DFT results

Sr2FeAgO6 (space group R-3) by PBEsol+SOC -> density of states within about 0.2 eV of the Fermi level 0.381 states/eV per atom, largest spin moment on one atom 2.429 μB, largest orbital moment on one atom, in size 0.017 μB
1T-TiSe2 by r²SCAN -> density of states within about 0.2 eV of the Fermi level 0.232 states/eV per atom, mean Fermi velocity 3.264 10⁵ m/s
tetragonal Y3Au2In (space group P4/mmm), (100) in-plane biaxial strain of -2% by r2SCAN+SOC -> density of states within about 0.2 eV of the Fermi level 0.562 states/eV per atom, energy relative to the unstrained cell 6.864 meV/atom, mean in-plane stress, positive in tension -2.187 GPa
monoclinic SnTa2S4Se2 (space group C2/m) by HSE06+D3(BJ) -> density of states within about 0.2 eV of the Fermi level 0.128 states/eV per atom
Ga4N3As (space group P3m1), +3% uniaxial strain along [1-100], other dimensions held by DFT-LDA -> density of states within about 0.2 eV of the Fermi level 0.095 states/eV per atom
trigonal HfW2C3 (space group P-3m1) by LAK -> density of states within about 0.2 eV of the Fermi level 0.438 states/eV per atom
NiAs-type IrSn (space group P63/mmc) by r2SCAN+SOC -> density of states within about 0.2 eV of the Fermi level 0.414 states/eV per atom, mean Fermi velocity 7.220 10⁵ m/s
cubic Pt2CuIn (space group Fm-3m) by LDA (VWN) -> density of states within about 0.2 eV of the Fermi level 0.454 states/eV per atom, mean Fermi velocity 7.237 10⁵ m/s